DFT results

r2SCAN on HSE06 geometries predicts that fluorine substituting for oxygen complexed with fluorine substituting for oxygen in cubic yttrium sesquioxide (charge -1, spin 1/2, about C1 symmetry, nucleus: Y with 6 O at 2.25 to 2.37 Å, 3.65 Å from the atom with the most spin) has a N↑ − N↓ in the atom's Voronoi cell of 0.128 electrons.

DD-PBE0 on HSE06 geometries predicts that boron substituting for aluminum complexed with yttrium substituting for aluminum in wurtzite aluminium nitride in P6_3mc (charge +1, spin 1/2, about Cs symmetry, nucleus: Al with 4 N at 1.85 to 1.91 Å, 1.91 Å from the atom with the most spin, mean of 2 alike) has a N↑ − N↓ in the atom's Voronoi cell of 0.000 electrons.

HSE06 gives Si on C's site next to vanadium (V, which isn't a vacancy) on Si's site in 4H-SiC in P63mc (4H polytype, charge -1, spin 1, on the quasi-cubic site of C and the quasi-cubic site of Si, about C3v symmetry, nucleus: Si with 4 C at 1.84 to 1.89 Å, 3.18 Å from the atom with the most spin, mean of 6 alike) a N↑ − N↓ in the atom's Voronoi cell of 0.005 electrons, a local s-channel spin population (PAW-sphere projection) of 0.002 electrons and a net p-electron spin within the atom's projector augmented-wave sphere of 0.002 electrons.

r2SCAN on HSE06 geometries gives fluorine substituting for oxygen complexed with nitrogen on the oxygen site in orthorhombic disilicon dinitride oxide in Cmc2_1 (charge +1, spin 1/2, about Cs symmetry, nucleus: Si with 4 N at 1.70 to 1.74 Å, 1.7 Å from the atom with the most spin, mean of 2 alike) a N↑ − N↓ in the atom's Voronoi cell of -0.002 electrons.

r2SCAN on HSE06 geometries predicts that lanthanum substituting for hafnium complexed with an oxygen vacancy in hafnon (hafnium(IV) silicate) (charge -2, spin 1/2, about Cs symmetry, nucleus: Hf with 8 O at 2.09 to 2.35 Å, 3.54 Å from the atom with the most spin) has a N↑ − N↓ in the atom's Voronoi cell of 0.001 electrons.

DD-PBE0 on HSE06 geometries predicts that W on Hf's site next to a vacancy of O in HfZrO4 in Pc (polar orthorhombic phase, Hf and Zr in alternate (001) planes, charge +3, spin 1/2, on the O site with 2 Hf and 2 Zr at a mean 2.19 Å, about C1 symmetry, nucleus: Hf with 7 O at 1.98 to 2.83 Å, 3.96 Å from the atom with the most spin) has a N↑ − N↓ in the atom's Voronoi cell of 0.003 electrons.

DD-PBE0 on HSE06 geometries predicts that yttrium substituting for zirconium complexed with a hydrogen interstitial defect in monoclinic zirconium(IV) oxide in P2_1/c (charge +1, spin 1/2, about C1 symmetry, nucleus: Y with 7 O at 2.16 to 2.47 Å, part of the defect, 2.47 Å from the atom with the most spin) (remark: a lower, rearranged state exists) has a N↑ − N↓ in the atom's Voronoi cell of 0.006 electrons.

r2SCAN on HSE06 geometries gives selenium substituting for arsenic complexed with a hydrogen interstitial defect in zinc-blende gallium monoarsenide in F-43m (charge +1, spin 1/2, about C3v symmetry, nucleus: Ga with 4 As at 2.44 to 2.45 Å, 6.82 Å from the atom with the most spin, mean of 3 alike) (remark: this charge is never the stable one) a N↑ − N↓ in the atom's Voronoi cell of 0.013 electrons.

PBEsol on HSE06 geometries predicts that mercury substituting for hafnium in monoclinic hafnium(IV) oxide (charge -3, spin 1/2, about C1 symmetry, nucleus: Hf with 7 O at 2.06 to 2.21 Å, 3.89 Å from the atom with the most spin) (remark: this charge is never the stable one) has a N↑ − N↓ in the atom's Voronoi cell of 0.013 electrons.

PBEsol on HSE06 geometries gives carbon substituting for nitrogen complexed with silicon on the nitrogen site in beta-trisilicon tetranitride (charge -1, spin 1/2, on the N site with 3 Si at a mean 1.73 Å and the N site with 3 Si at a mean 1.73 Å, about C1 symmetry, nucleus: Si with 4 N at 1.69 to 1.73 Å, 2.99 Å from the atom with the most spin) (remark: this charge is never the stable one) a N↑ − N↓ in the atom's Voronoi cell of 0.014 electrons.

DD-PBE0 on HSE06 geometries predicts that mercury substituting for silicon in zinc-blende Si0.5Ge0.5 (an ordered alloy, charge -1, spin 1/2, about Cs symmetry, nucleus: Ge with 4 Si at 2.39 to 2.40 Å, 3.82 Å from the atom with the most spin) (remark: sensitive to the k-mesh) has a N↑ − N↓ in the atom's Voronoi cell of 0.027 electrons.

r2SCAN on HSE06 geometries gives a gold interstitial defect in α-aluminum(III) oxide (charge 0, spin 1/2, about C1 symmetry, nucleus: Au with 3 O at 2.13 to 2.23 Å and 4 Al at 2.28 to 2.41 Å, part of the defect and with the most spin) (remark: this charge is never the stable one) a N↑ − N↓ in the atom's Voronoi cell of 0.229 electrons.

HSE06 gives nitrogen substituting for phosphorus complexed with sulfur substituting for phosphorus in cubic gallium monophosphide (charge 0, spin 1/2, about Cs symmetry, nucleus: P with 4 Ga at 2.35 to 2.43 Å, 2.43 Å from the atom with the most spin, mean of 2 alike) (remark: this charge is never the stable one) a N↑ − N↓ in the atom's Voronoi cell of 0.046 electrons, a local s-channel spin population (PAW-sphere projection) of 0.005 electrons, a net p-electron spin within the atom's projector augmented-wave sphere of 0.017 electrons and a d contribution to the site's PAW-sphere spin magnetisation of 0.002 electrons.

r2SCAN on HSE06 geometries predicts that Hf on La's site next to Sr on La's site in hexagonal La2O3 in P-3m1 (charge +1, spin 1/2, about C1 symmetry, nucleus: La with 7 O at 2.33 to 2.75 Å, 2.66 Å from the atom with the most spin) (remark: a lower, rearranged state exists) has a N↑ − N↓ in the atom's Voronoi cell of 0.008 electrons.

PBEsol on HSE06 geometries gives S on O's site next to interstitial O in α-quartz SiO2 in P3221 (charge -1, spin 1/2, about C1 symmetry, nucleus: Si with 4 O at 1.64 to 1.77 Å and 1 S at 2.09 Å, 2.09 Å from the atom with the most spin) (remark: this charge is never the stable one) a N↑ − N↓ in the atom's Voronoi cell of -0.004 electrons.

DD-PBE0 on HSE06 geometries gives iron substituting for gallium complexed with sulfur substituting for oxygen in monoclinic gallium sesquioxide (charge 0, spin 5/2, on the O site with 3 Ga at a mean 1.91 Å and the Ga site with 6 O at a mean 2.00 Å, about C1 symmetry, nucleus: Fe with 5 O at 1.94 to 2.15 Å and 1 S at 2.31 Å, part of the defect and with the most spin) a N↑ − N↓ in the atom's Voronoi cell of 4.260 electrons.